Ca3ZnF8 (Pm-3m) by r2SCAN (remark: doubtful: the cell and its end members may not have kept one structure) -> formation energy referenced to the Fm-3m phases of CaF2 and ZnF2 29.45 meV atom⁻¹